MS0 run on Sb2AsS2 [C2/m] (remark: doubtful: it includes the strain energy of another functional's geometry) finished: heat of formation = -0.13 eV/atom
LDA run on BaSrZnGe [Amm2] finished: heat of formation = -0.42 eV/atom
r2SCAN-L run on AuNiO2 [P63/mmc] finished: heat of formation = -0.76 eV/atom
r²SCAN run on Al3SbAs2 [I-4m2] finished: heat of formation = -0.47 eV/atom
r2SCAN+D3(BJ) run on Hf4C2AsTe [P-6m2] finished: heat of formation = -1.08 eV/atom
RPA@r2SCAN run on WV [Fd-3m] finished: heat of formation = -0.07 eV/atom
PBEsol run on Ba3BeN2O [P4/mmm] finished: heat of formation = -1.27 eV/atom
vdW-DF run on NbNi2Al3 [P4/mmm] finished: heat of formation = -0.52 eV/atom
LDA run on ScHfTaO6 [P42nm] (remark: doubtful: it includes the strain energy of another functional's geometry) finished: heat of formation = -3.68 eV/atom
HSE06 run on NbTi2C2N [Amm2] finished: heat of formation = -0.59 eV/atom
r²SCAN run on CdAl4P4S [R3m] finished: heat of formation = -0.76 eV/atom
BEEF-vdW run on HfPd2 [Fddd] finished: heat of formation = -0.77 eV/atom
rMS-RPBEl run on W2Mo2Si5Ge3 [I4mm] finished: heat of formation = -0.28 eV/atom
MS1 run on ZrRuCoP2 [I-4m2] finished: heat of formation = -0.82 eV/atom
HSE06 run on BaSrZnGa [R3m] (remark: doubtful: it includes the strain energy of another functional's geometry) finished: heat of formation = -0.29 eV/atom
PET-MAD-S 1.6 (machine-learned potential) run on TiRuCN [P-3m1] finished: heat of formation = -0.34 eV/atom